According to r2SCAN0, a rhodium-on-cobalt substitution (Rh(Co)) in AlCoMn₂ (F4̄3m) (substitution level 1/8) has a computed gap between filled and empty levels of 0.000 eV, a net spin moment of the cell of 64 μB and a largest spin moment on one atom of 3.833 μB.

According to MS1, ordered Ga₁.₅Al₀.₅NP (Amm2) has a computed gap between filled and empty levels of 0.000 eV.

At the r2SCAN+SOC level, a lead-on-indium substitution (Pb(In)) (site 4 of 4) in In₇As₅Sb₂ (I4̄m2) (substitution level 1/14) shows a computed gap between filled and empty levels of 0.000 eV.

According to HSE06, a neutral phosphorus vacancy defect (Vac(P)) in Ga₄In₂PSb₅ (P3m1) (48-atom simulation cell) has a computed gap between filled and empty levels of 0.000 eV.

According to r2SCANh, Cs substituting for Rb in RbUO3 (Pm-3m) (1 in 7) has a computed gap between filled and empty levels of 2.602 eV, a net spin moment of the cell of 7 μB and a largest spin moment on one atom of 0.895 μB.

According to LDA, a neutral sulfur vacancy defect (Vac(S)) in PdGeS (Pca2₁) (24-atom simulation cell) has a computed gap between filled and empty levels of 0.000 eV.

At the HSE06 level, a neutral Sb vacancy (site 1 of 5) in In2Ga8P5Sb5 (Cm) (40-atom cell) shows a computed gap between filled and empty levels of 0.000 eV.

According to PBEsol, a neutral chromium-on-selenium antisite (Cr(Se)) in CrAsSe (Pca2₁) (24-atom simulation cell) (remark: doubtful) has a computed gap between filled and empty levels of 0.000 eV.

According to r2SCAN, a neutral Mo interstitial in WMo3Se8 (Imm2) (24-atom cell) has a computed gap between filled and empty levels of 0.000 eV.

According to PBEsol, a neutral germanium vacancy defect (Vac(Ge)) (site 5 of 5) in Ge₄Si₃ (I4̄m2) (70-atom simulation cell) has a computed gap between filled and empty levels of 0.000 eV.

According to HSE06, a neutral Sb vacancy in SbVO4 (I41md) (24-atom cell) has a computed gap between filled and empty levels of 1.087 eV, a net spin moment of the cell of 3 μB and a largest spin moment on one atom of 0.930 μB.

According to HISS, a bromine-on-sulfur substitution (Br(S)) (site 1 of 3) in SnZnCu₂S₄ (Pmn2₁) (substitution level 1/16) has a computed gap between filled and empty levels of 0.823 eV, a net spin moment of the cell of 1 μB and a largest spin moment on one atom of 0.187 μB.

According to PBEsol, Sr₂ZnAsBi (Cmc2₁) has a computed gap between filled and empty levels of 0.034 eV.

According to PBEsol, a neutral copper interstitial (Cuᵢ) in AgCsO (I4/mmm) (36-atom simulation cell) has a computed gap between filled and empty levels of 0.229 eV.

At the rev-vdW-DF2 level, a silicon-on-iridium substitution (Si(Ir)) in CoSb2-type IrN₂ (substitution level 1/12) shows a computed gap between filled and empty levels of 0.000 eV.

At the PBEsol level, a neutral Sb-on-Se antisite in CuSbSe (Pnma) (24-atom cell) shows a computed gap between filled and empty levels of 0.000 eV.

According to LDA, an aluminum-on-tin substitution (Al(Sn)) in SnCdCu₂S₃Se (Cm) (substitution level 1/4) has a computed gap between filled and empty levels of 0.000 eV.

At the optB88-vdW level, a neutral Sn vacancy (next to 2 S and 4 Se) in Sn3PtS4Se4 (Pm) (24-atom cell) shows a computed gap between filled and empty levels of 0.018 eV.

According to PBEsol, a neutral oxygen vacancy defect (Vac(O)) (next to 1 Ni and 2 U) in beta-NiUO₄ (24-atom simulation cell) has a computed gap between filled and empty levels of 0.000 eV.

According to r2SCAN+D3(BJ)-ATM, a neutral indium-on-phosphorus antisite (In(P)) (site 2 of 5) in AlIn₅P₅Sb (P3m1) (48-atom simulation cell) has a computed gap between filled and empty levels of 0.000 eV.

At the HSE06 level, a lithium-on-mercury substitution (Li(Hg)) (site 1 of 8) in ordered HgSe₀.₅Te₀.₅ (R3m) (x_Li = 12.5%) shows a computed gap between filled and empty levels of 0.000 eV.

According to r2SCANh, a niobium-on-zinc substitution (Nb(Zn)) in ZnO₂ (Pa3̄) (substitution level 1/8) has a computed gap between filled and empty levels of 1.533 eV, a net spin moment of the cell of 3 μB and a largest spin moment on one atom of 0.783 μB.

At the HSE06 level, Br substituting for Te (site 6 of 7) in Mo3VSeTe7 (P3m1) (1 in 21) (remark: doubtful: the moment doesn't fit the electron count, so bands are partly filled on this k-mesh) shows a computed gap between filled and empty levels of 0.000 eV, a net spin moment of the cell of 2.5 μB and a largest spin moment on one atom of 1.272 μB.

According to LDA, S substituting for Se in SnSe (I4/mmm) (1 in 18) has a computed gap between filled and empty levels of 0.000 eV.

According to DD-RSH-CAM, a neutral yttrium vacancy defect (Vac(Y)) in BiYO₂F₂ (P4̄m2) (24-atom simulation cell) has a computed gap between filled and empty levels of 2.668 eV, a net spin moment of the cell of 1 μB and a largest spin moment on one atom of 0.266 μB.

According to HSE06+D3(BJ), a neutral O vacancy (site 2 of 2) in CuP2O4H4 (P21/c) (44-atom cell) has a computed gap between filled and empty levels of 3.087 eV, a net spin moment of the cell of 4 μB and a largest spin moment on one atom of 0.777 μB.

According to r2SCAN, Bi substituting for Cd in chalcopyrite CdSnP2 (I-42d) (1 in 8) has a computed gap between filled and empty levels of 0.000 eV.

At the r2SCAN+D4 level, an oxygen-on-phosphorus substitution (O(P)) (next to 4 In) in Ga₅In₂P₃Sb₄ (Cm) (substitution level 1/9) shows a computed gap between filled and empty levels of 0.000 eV.

According to PBEsol, a neutral Ba vacancy (12-fold site) in Ba3SnO (Imma) (30-atom cell) has a computed gap between filled and empty levels of 0.000 eV.

According to HISS, Co substituting for Li (site 1 of 3) in Li7TaO6 (R3) (1 in 14) has a computed gap between filled and empty levels of 3.438 eV, a net spin moment of the cell of 2 μB and a largest spin moment on one atom of 1.909 μB.

According to r2SCAN0, an arsenic-on-sulfur substitution (As(S)) in ZnBe₃S₂Se₂ (Cmm2) (substitution level 1/8) has a computed gap between filled and empty levels of 1.829 eV, a net spin moment of the cell of 1 μB and a largest spin moment on one atom of 0.285 μB.

At the vdW-DF2 level, a gold-on-copper substitution (Au(Cu)) in CuF₃ (R3̄c) (substitution level 1/8) shows a computed gap between filled and empty levels of 0.000 eV.